DFT results

At the scattering in proportion to the density of states in r²SCAN with spin-orbit coupling level, 1T-SnSeS (temperature: 600, doping: 20) shows a Seebeck coefficient at 600 K and an electron concentration of 10²⁰ cm⁻³ with a scattering rate proportional to the density of states of -202 μV K⁻¹ and a p-type Seebeck coefficient S (10²⁰ cm⁻³, 600 K, DOS-proportional scattering) of 204 μV K⁻¹.